DFT results

compound  space group  system  experimental value  functional  theoretical direct band gap [eV]
monoclinic Ba<sub>2</sub>F<sub>12</sub>GeSn  C2/m  -  -  DFT (PBEsol)  5.268
tetragonal potassium scandium tetrafluoride  I-4m2  -  -  HSE03  8.050
lithium fluoride  -  -  band gap = 14.2 eV  DFT (r2SCAN)  9.831
tetragonal H<sub>4</sub>K<sub>2</sub>Pt  I4/mmm  -2.4% [100] uniaxial strain  -  HSE06@PBE  3.850
6H-SiC  P63mc  at 12 GPa, started as P63mc (form 2)  SiC (3C, F-43m) at ambient pressure: smallest direct gap = 6.0 eV (298 K)  GW (G0W0@PBE)  4.124
K4TiSe4  P-43m  -  -  DFT-LDA  2.170
InGaAs2  P3m1  -  Ga0.5In0.5As (alloy, F-43m): band gap = 0.81 eV  MS2  0.172
cubic AgBr<sub>6</sub>Na<sub>2</sub>Y  Fm-3m  -  -  DFT (PBEsol)  2.964